Computed values

r²SCAN+rVV10 predicts that La-doped polar orthorhombic HfO2 (Pca2₁) with La on 6.25% of cation sites and charge-compensating vacancies on 1.56% of O sites ((111) film at +1% biaxial strain, one quasi-random Hf30La2O63 cell, lowest unconstrained path found for polarization reversal in 32 formula units) has a volume per cation site (TS) of 33.98 Å³ and a computed bandgap (at the transition state) of 4.20 eV. r²SCAN+rVV10 gives antipolar orthorhombic (Pbca) HfO2 co-doped with 6.25 cat.% Mg and 12.5 cat.% Ta (stress-free, one quasi-random Hf26Ta4Mg2O64 cell) a V/N_cation of 32.47 Å³. r²SCAN+rVV10 gives nonpolar layered hexagonal Al0.67Sc0.33N with its layers held flat and zinc substituting for 8.33% of the cations and oxygen for 8.33% of the anions (stress-free, one quasi-random Al28Sc16Zn4N44O4 cell) a V/N_cation of 22.07 Å³ and an axial ratio c/a of 1.266. r²SCAN+rVV10 gives layered hexagonal phase of AlN with an iron cation fraction of 8.33%, constrained to stay flat (stress-free, one quasi-random Al44Fe4N48 cell) a V/N_cation of 19.62 Å³, an axial ratio c/a of 1.259 and a net spin moment per supercell from a spin-parallel start of 20 μ_B. r²SCAN+rVV10 predicts that La-doped tetragonal (P42/nmc) HfO2 with La on 12.5% of cation sites and compensating vacancies on 3.12% of O sites (clamped to the polar phase's (001) plane at +2% biaxial strain, in its own lowest orientation, one quasi-random Hf28La4O62 cell) (remark: the tetragonal cell is distorted, and is tetragonal only on average) has a V/N_cation of 35.45 Å³ and a half the trace of the in-plane stress tensor (tensile positive) of 6.3 GPa. r²SCAN+rVV10 gives Mg-doped polar orthorhombic HfO2 (Pca2₁) with Mg on 6.25% of cation sites and charge-compensating vacancies on 3.12% of O sites ((111) film at 0% biaxial strain, one quasi-random Hf30Mg2O62 cell, uniform polarization reversal through the tetragonal structure) (remark: the tetragonal structure is distorted) a volume per cation site (TS) of 32.97 Å³ and a computed bandgap (at the transition state) of 4.73 eV. r²SCAN+rVV10 predicts that antipolar orthorhombic (Pbca) HfO2 co-doped with 6.25 cat.% Sr and 12.5 cat.% Nb (stress-free, one quasi-random Hf26Nb4Sr2O64 cell) has a V/N_cation of 33.24 Å³. r²SCAN+rVV10 predicts that monoclinic (P21/c) Hf0.5Zr0.5O2 with Sn on 6.25% of the cation sites (clamped to the polar phase's (111) plane at +2% biaxial strain, in its own lowest orientation, one quasi-random Hf15Zr15Sn2O64 cell) has a V/N_cation of 33.55 Å³ and a half the trace of the in-plane stress tensor (tensile positive) of -2.0 GPa. r²SCAN+rVV10 predicts that the polar Pca2₁ phase of HfO2 with 3.12 cat.% Ba and 6.25 cat.% Ta (stress-free, one quasi-random Hf29Ta2BaO64 cell) has a V/N_cation of 33.48 Å³ and a ⟨δ_polar⟩ of the anions from fluorite sites of 0.290 Å. r²SCAN+rVV10 gives ZrO2 in the polar orthorhombic Pca2_1 structure with Mg replacing 3.12% of the cations and O vacancies on 1.56% (compensating) and 3.12% (uncompensated) of the O sites (stress-free, one quasi-random Zr31MgO61 cell, uniform polarization reversal with the polar and spacer layers swapping roles) a volume per cation site (TS) of 33.76 Å³ and a computed bandgap (at the transition state) of 1.44 eV. r²SCAN+rVV10 gives layered hexagonal AlN co-doped with 4.17 cat% Be and 4.17 cat% Sn, held flat (stress-free, one quasi-random Al44Be2Sn2N48 cell) a V/N_cation of 19.64 Å³ and an axial ratio c/a of 1.276. r²SCAN+rVV10 predicts that Li and Ti co-doped wurtzite GaN (12.5% and 25% of cation sites, respectively) (stress-free, one quasi-random Ga30Ti12Li6N48 cell, uniform polarization reversal through the layered hexagonal structure) has a volume per cation site (TS) of 22.00 Å³, a transition-state c/a ratio of 1.331 and a computed bandgap (at the transition state) of 1.51 eV. r²SCAN+rVV10 gives polar orthorhombic (Pca21) HfO2 with N on 3.12% of the anion sites and compensating vacancies on 1.56% of the O sites (clamped to the polar phase's (111) plane at -2% biaxial strain, in its own lowest orientation, Hf32O61N2 cell) a V/N_cation of 32.53 Å³ and a half the trace of the in-plane stress tensor (tensile positive) of -8.0 GPa. r²SCAN+rVV10 gives Zn and Mo co-doped wurtzite GaN (37.5% and 12.5% of cation sites, respectively) (stress-free, one quasi-random Ga24Zn18Mo6N48 cell) (remark: only r2SCAN+rVV10 found the lowest electronic state) a V/N_cation of 23.68 Å³, an axial ratio c/a of 1.618 and a mean internal coordinate u of 0.3782. r²SCAN+rVV10 gives Y-doped polar orthorhombic HfO2 (Pca2₁) with Y on 12.5% of cation sites and charge-compensating vacancies on 3.12% of O sites ((001) film at +2% biaxial strain, one quasi-random Hf28Y4O62 cell, uniform polarization reversal with oxygen crossing the cation planes, through Pbcm) a volume per cation site (TS) of 34.11 Å³ and a computed bandgap (at the transition state) of 3.73 eV. r²SCAN+rVV10 gives Be and Ge co-doped wurtzite AlN (12.5% and 12.5% of cation sites, respectively) (stress-free, one quasi-random Al36Be6Ge6N48 cell, uniform polarization reversal through the layered hexagonal structure) a volume per cation site (TS) of 19.23 Å³, a transition-state c/a ratio of 1.312 and a computed bandgap (at the transition state) of 2.39 eV.